DFT results

* gaseous RuH(PF3)4: ωB97X-D3(BJ) μ_tot 0.43 D
* gaseous W((CH3)3CN)2(N(CH3)2)(SiH3): ωB97X-D3(BJ) μ_tot 2.73 D
* gaseous Y(C9H15O2)3(phen) (C9H15O2 has SMILES CC(C)C(=O)C=C([O-])C(C)C), from the crystal with space group P21/c, 4 formula units per primitive cell, hypothetical packing copied from the Dy analogue: rev-vdW-DF2 total dipole moment μ_tot 6.33 D, average yttrium–oxygen bond length 2.309 Å, average yttrium–nitrogen bond length 2.574 Å
* gaseous La(C9H19N2)(C5Me5)2 (C9H19N2 has SMILES CCC(=NC(C)C)[N-]C(C)C), from the solid, SG P21/c, 4 formula units in the primitive cell, packing transferred from the Y analogue (hypothetical): rev-vdW-DF2 total dipole moment μ_tot 1.85 D, average lanthanum–nitrogen bond length 2.506 Å, average lanthanum–carbon bond length 2.847 Å
* gaseous NiH(SH)Cl2: ωB97X-D3(BJ) (remark: spin-contaminated; a species has a lower, rearranged form) μ_tot 1.73 D
* gaseous Zr(C20H29)(C7H7) (C20H29 has SMILES c1c(C2CCCC2)c[c-](C2CCCC2)c1C1CCCC1, C7H7 has SMILES C1=CC=C[CH-]C=C1), from the crystal with space group Pna21, 8 formula units per primitive cell, an ordered model of a disordered crystal: rev-vdW-DF2 total dipole moment μ_tot 2.70 D, average zirconium–carbon bond length 2.416 Å
* gaseous Pt(MeCp)(NH2)3: ωB97X-D3(BJ) (remark: a ground state's spin is unsure) μ_tot 3.09 D
* gaseous IrCp(CO)(NCMe), name: (acetonitrile)(carbonyl)(cyclopentadienyl)iridium: ωB97M-V without VV10//ωB97X-D3(BJ) μ_tot 3.75 D
* gaseous Nb(PH2)F4: ωB97X-D3(BJ) μ_tot 0.98 D
* gaseous Mo((CH3)3CN)2(CH3O)Cl: ωB97X-D3(BJ) μ_tot 4.21 D
* gaseous Pb(C12H28NP2Se2)2 (C12H28NP2Se2 has SMILES CC(C)P(=[Se])(N=P([Se-])(C(C)C)C(C)C)C(C)C), derived from the crystal (space group C2/c, 4 formula units per primitive cell): rev-vdW-DF2 total dipole moment μ_tot 2.03 D, average lead–selenium bond length 2.938 Å
* gaseous OsO3(OH)I: ωB97X-D3(BJ) μ_tot 0.41 D
* gaseous Hf(OH)F3: ωB97X-D3(BJ) μ_tot 2.73 D
* gaseous RhBr(CO)2: ωB97X-D3(BJ) μ_tot 3.34 D
* gaseous Co(CO)2(NO)(thf), name: dicarbonyl(nitrosyl)(tetrahydrofuran)cobalt: ωB97M-V without VV10//ωB97X-D3(BJ) (remark: spin-contaminated) μ_tot 5.62 D
* gaseous Sc(CH3CH2O)Cp2: ωB97X-D3(BJ) μ_tot 0.72 D
* gaseous Hf(CH3)3I: ωB97X-D3(BJ) μ_tot 1.69 D
* gaseous Mo(CO)5(SMe2), name: pentacarbonyl(dimethyl sulfide)molybdenum: ωB97M-V without VV10//ωB97X-D3(BJ) μ_tot 5.19 D
* gaseous Nb(NH2)4F: ωB97X-D3(BJ) μ_tot 3.08 D
* gaseous Zr2(hmds)2(NMe2)4Cl2, derived from the crystal (space group C2/c, 2 formula units per primitive cell): rev-vdW-DF2 total dipole moment μ_tot 0.00 D, average zirconium–chlorine bond length 2.676 Å, average zirconium–nitrogen bond length 2.063 Å
* gaseous W((CH3)3CNH)((CH3)3CN)(N(CH3)2)2Cl: ωB97X-D3(BJ) μ_tot 4.21 D
* gaseous SiH3OCH(CH2N(CH3)2)(CH3): ωB97X-D3(BJ) μ_tot 3.66 D
* gaseous WBrF5: ωB97X-D3(BJ) μ_tot 1.01 D
* gaseous WO(CH3CH(CH3)O)F3: ωB97X-D3(BJ) μ_tot 4.69 D